First-principles data

## monoclinic Bi4CoMn4Na (space group C2/m)
r2SCAN meta-GGA results
shear modulus: 18 GPa
Young's modulus: 47 GPa

## orthorhombic Ba5P9 (space group Fdd2)
r²SCAN+rVV10 results
shear modulus: 21 GPa
Young's modulus: 53 GPa

## Ir2As3Te (space group P21)
r2SCAN meta-GGA results
shear modulus: 65 GPa
Young's modulus: 171 GPa

## ZrCu2Zn (space group Fm-3m)
r2SCAN meta-GGA results
shear modulus: 50 GPa
Young's modulus: 134 GPa

## tetragonal Li2N7Zr5 (space group I4/mmm)
DFT (PBEsol) results
shear modulus: 138 GPa
Young's modulus: 343 GPa

## Sr4La3Ge13 (space group Cmcm)
r2SCAN meta-GGA results
shear modulus: 25 GPa
Young's modulus: 65 GPa

## cubic BiNaS2 (space group Fd-3m)
r2SCAN meta-GGA results
shear modulus: 29 GPa
Young's modulus: 72 GPa

## Ni3CoO4 (space group Cmmm)
r²SCAN+U results
shear modulus: 100 GPa
Young's modulus: 259 GPa

## orthorhombic CaO5Sc3 (space group Cmcm)
r2SCAN meta-GGA results
shear modulus: 90 GPa
Young's modulus: 228 GPa

## cubic Ni8Sb8Zr7 (space group F-43m)
r2SCAN meta-GGA results
shear modulus: 67 GPa
Young's modulus: 171 GPa

## cubic As4In3Ir3 (space group Im-3m)
r²SCAN+rVV10 results
shear modulus: 73 GPa
Young's modulus: 188 GPa

## monoclinic KS8Sb5 (space group Pc)
r²SCAN+rVV10 results
shear modulus: 13 GPa
Young's modulus: 33 GPa

## trigonal N13Nb14Pt2 (space group P3m1)
r2SCAN meta-GGA results
shear modulus: 158 GPa
Young's modulus: 404 GPa

## fluorite-type CoF2
r²SCAN+U results
shear modulus: 50 GPa
Young's modulus: 133 GPa
lab value: CoF2 (rutile, P42/mnm): shear modulus 39.22 GPa (298 K, Hill average from single-crystal elastic constants, resonance)

## ScH2Cl (space group P-3m1)
r2SCAN meta-GGA results
shear modulus: 21 GPa
Young's modulus: 51 GPa

## orthorhombic AsB4P3 (space group Pmn21)
r2SCAN meta-GGA results
shear modulus: 165 GPa
Young's modulus: 370 GPa